DFT results

- cubic Cs₂ZrCl₆ (100) covered by HfO₂ (010) (Pbca): r²SCAN+rVV10 work of separation per unit area 0.441 J m⁻², shortest distance across the interface 2.63 Å, interface dipole barrier 1.97 eV
- cubic ScRh₃ (100) covered by tetragonal Sn (100): r²SCAN+rVV10 work of separation per unit area 3.69 J m⁻², shortest distance across the interface 2.59 Å, CPD -0.875 eV
- rhombohedral Al₂O₃ (011̄2) covered by hexagonal CoSn (0001): r²SCAN+rVV10 (remark: this method failed a lab check: work of separation) work of separation per unit area 1.39 J m⁻²
- cubic BaSnO₃ (110) covered by orthorhombic ZnCl₂ (010): r²SCAN+rVV10 work of separation per unit area 1.14 J m⁻², shortest distance across the interface 1.87 Å, interface dipole barrier 1.01 eV
- tetragonal MnF₂ (100) covered by monoclinic Ca₃WO₆ (101̄): r²SCAN+rVV10 work of separation per unit area 1.77 J m⁻², shortest distance across the interface 2.00 Å, interface dipole barrier -0.794 eV
- hexagonal NbAu₂ (101̄1) covered by cubic Li (110): r²SCAN+rVV10 work of separation per unit area 2.54 J m⁻², shortest distance across the interface 2.52 Å, CPD -1.54 eV
- trigonal SiO₂ (011̄1) covered by cubic PbSe (110): r²SCAN+rVV10 work of separation per unit area 0.257 J m⁻², shortest distance across the interface 2.13 Å, interface dipole barrier -0.927 eV
- orthorhombic Ca₂Ga₂O₅ (110) covered by cubic Ta (110): r²SCAN+rVV10 (remark: this method failed a lab check: work of separation) work of separation per unit area 1.75 J m⁻²
- tetragonal Ga₂AsP (100) [zincblende (110)] covered by orthorhombic Ca₃SiO (100): r²SCAN+rVV10 work of separation per unit area 1.41 J m⁻², shortest distance across the interface 2.22 Å, interface dipole barrier -2.79 eV
- hexagonal Ru (0001) covered by rhombohedral Ti₅Al₂C₃ (0001): r²SCAN+rVV10 work of separation per unit area 5.36 J m⁻², shortest distance across the interface 2.52 Å, CPD -0.401 eV
- I4/mmm CaO2(001) on Cmcm CsCuO(100): r²SCAN+rVV10 work of separation per unit area 0.549 J m⁻², shortest distance across the interface 2.34 Å, interface dipole barrier 0.961 eV
- monoclinic Ba₃P₁₄ (011) covered by hexagonal Mg (0001): r²SCAN+rVV10 (remark: this method failed a lab check: work of separation) work of separation per unit area 0.344 J m⁻²
- cubic DyH₂ (110) covered by orthorhombic Ag₃Sn (100): r²SCAN+rVV10 work of separation per unit area 1.42 J m⁻², shortest distance across the interface 2.37 Å, CPD 2.79 eV
- P63/m Nb3Te4(10-10) on Fm-3m TaN(100): r²SCAN+rVV10 work of separation per unit area 1.65 J m⁻², shortest distance across the interface 2.08 Å, CPD 0.562 eV
- cubic Lu₂O₃ (110) covered by hexagonal LiO (112̄0): r²SCAN+rVV10 work of separation per unit area 1.72 J m⁻², shortest distance across the interface 1.84 Å, interface dipole barrier 0.0935 eV
- cubic La₂Hf₂O₇ (110) covered by rhombohedral GeTe (112̄0): r²SCAN+rVV10 work of separation per unit area 0.513 J m⁻², shortest distance across the interface 1.84 Å, interface dipole barrier 1.12 eV